Calculated properties

Crystal & Space group & System & Method & Volume per atom [Å^3/atom] \\
\hline
Hf$_{4}$ZrW$_{3}$C$_{8}$ & Cm & ε$_{biax}$ = +2.4% in the (001) plane & SevenNet-0 (machine-learned potential) & 12.0 \\